{"compound": "manganese(II) metasilicate (MnSiO3)", "space_group": "C2/c", "method": "hybrid DFT (HSE06)", "theoretical energy band gap [eV]": 4.21}
{"compound": "caesium hexafluorozirconate (Cs2ZrF6)", "space_group": "P-3m1", "method": "hybrid DFT (HSE06)", "theoretical energy band gap [eV]": 9.22}
{"compound": "orthorhombic cadmium orthostannate", "method": "hybrid DFT (HSE06)", "theoretical energy band gap [eV]": 2.10}
{"compound": "SrAlSiN3", "space_group": "P21", "method": "hybrid DFT (HSE06)", "theoretical energy band gap [eV]": 4.64}
{"compound": "Hg3Ga2Se6", "space_group": "R3", "method": "r2SCAN+rVV10", "theoretical energy band gap [eV]": 0.60}
{"compound": "ordered Mg0.8Cd0.2O", "space_group": "C2/m", "method": "GW (G₀W₀@r2SCAN)", "theoretical energy band gap [eV]": 5.42}
{"compound": "BaCu4S4", "space_group": "I4/m", "method": "hybrid DFT (HSE06)", "theoretical energy band gap [eV]": 0.00}
{"compound": "Mg3(BO3)F3", "space_group": "P63/m", "method": "hybrid DFT (HSE06)", "theoretical energy band gap [eV]": 7.66}
{"compound": "CuHgSe2", "space_group": "I-42d", "method": "hybrid DFT (HSE06)", "theoretical energy band gap [eV]": 0.00}
{"compound": "bismuth monosulfide (BiS)", "space_group": "P-3m1", "method": "hybrid DFT (HSE06)", "theoretical energy band gap [eV]": 0.00}
{"compound": "Chevrel phase CeMo6S8", "method": "hybrid DFT (HSE06)", "theoretical energy band gap [eV]": 0.00}
{"compound": "Li2BaTe2", "space_group": "Pnma", "method": "hybrid DFT (HSE06)", "theoretical energy band gap [eV]": 2.47}